Q: What does r2SCAN+D3(BJ) give for trigonal bismuth oxide fluoride [No. 156]?
A: The hole mass (harmonic mean over directions) is 1.570 m_e and the median energy of the optical transitions is 6.290 eV.

Task: estimate the DFT (r2SCAN) result for rhombohedral Y2MnZrS6 [No. 146] (+1.6% equibiaxial strain in (10-10), other strain components zero).
Answer: largest spin moment on one atom 4.443 μB, energy relative to the unstrained cell 5.439 meV/atom and mean in-plane stress, positive in tension 2.364 GPa